r²SCAN predicts that the Mn_Cu-N_i pair in Cu [Fm-3m] (108-site supercell, 1.85 Å apart, sharing 4 host neighbours, N beside 5 Cu) has a shortest N-Cu interatomic distance of 1.93 Å.